Within GGA-PBE, a Ni substitutional in Cu (copper) (on 1 of 27 sublattice sites) is found to have a substitution energy of -0.09 eV.
Within r²SCAN, the neutral N vacancy (next to 3 Hf and 3 Nb) in rhombohedral Hf2N5NbZr2 (space group R3m, rhombohedral) (calculated in a cell of 40 atoms) is found to have a DOS within ~0.4 eV of EF of 0.325 states/eV per atom.
A neutral Sr vacancy in scheelite-type SrMoO4 (space group I41/a) (24-atom cell, from the pure elements) was studied in PW91, where its formation energy E_f equals 11.24 eV.
In experiments on PbTe (Fm-3m), the ionisation energy is 5 eV (sum of gap and electron affinity). Within HSE06, the (110) surface plane of cubic PbTe (lead monotelluride) (space group Fm-3m, cubic) (4.5 Å slab) is found to have an E_vac − E_VBM of 4.86 eV.